First-principles data

When Sc substituting for Ta (site 1 of 2) in Ta3Mo13 (space group Amm2) (1 in 6) is calculated with MACE-MPA-0 (machine-learned potential), the substitution energy is 0.82 eV.

We ran mBEEF on a neutral Sc vacancy defect (v_Sc) (site 2 of 3) in AlInSc₆N₈ (space group P-42m, tetragonal) (32 atoms per supercell) and found that its net spin moment of the cell is 1 μB and its largest spin moment on one atom is 0.170 μB.

When Mo₄NbSSe₉ (space group Cm, monoclinic) is calculated with r2SCAN+D3(BJ), the volume is 20.3 Å³ per atom.

When a neutral Sc vacancy defect (v_Sc) in GaZrSc₂N (space group P4/mmm, tetragonal) (30 atoms per supercell) is calculated with r²SCAN, the density of states within about 0.4 eV of the Fermi level is 0.472 states/eV per atom.

We ran PET-OMat-S (machine-learned potential) on TiZrN (space group C2/m, monoclinic) and found that its volume is 14.5 Å³ per atom.

When an ultrathin sheet of NbO₂I (space group Pnma, orthorhombic) (2-layer) is calculated with rev-vdW-DF2, the electron affinity is 5.03 eV.

We ran r²SCAN on Pd₈Te (1 0 0) (space group I4/mmm, tetragonal) (film 8.3 angstroms in thickness) and found that its surface energy is 1.57 J/m².

When Na incorporated on the Zr sublattice (Na_Zr) in Pd₃ZrGe₂ (space group Pmc2₁, orthorhombic) (on 1 of 4 sublattice sites) is calculated with MS0, the density of states within about 0.4 eV of the Fermi level is 0.439 states/eV per atom.